Computed values

LDA run on Ti₃SnO₈ (P2), -0.75% [100] uniaxial strain finished: computed minimum direct band gap = 2.394 eV
r2SCAN run on Cd₂InSbO₆ (R3), +2.25% [0001] uniaxial strain (remark: doubtful: two programs disagree under PBEsol) finished: hole eff. mass (directional harmonic avg.) = 2.155 m₀
HSE06 run on Pb₂Sc₂O₅ (C2/m) finished: computed bandgap = 3.14 eV
HSE06 run on KCuSe (P6₃/mmc) finished: power reflection coefficient at 589 nm = 19.25 %, index of refraction at 589 nm = 2.518, optical constant k at λ = 589 nm = 0.312, index of refraction at 193 nm = 1.997, optical constant k at λ = 193 nm = 0.921